Calculated properties

Q: What does DFT (r2SCAN) give for interstitial Hf in theta-Al2O3 (space group C2/m) (in the lowest form on its migration path) (remark: depends on the cell's size; a rival form or path lies close; not checked against measurements)?
A: The lowest principal elastic dipole moment at charge +2 and EF = Ev (positive sign: defect expands the lattice) is 25.4 eV, the intermediate principal value of the elastic dipole tensor (positive = expansive) for charge state +2, Fermi level at the VBM is 34.7 eV and the most positive principal value of the elastic dipole tensor for charge state +2, Fermi level pinned at the VBM (positive for an expansive defect) is 47.2 eV.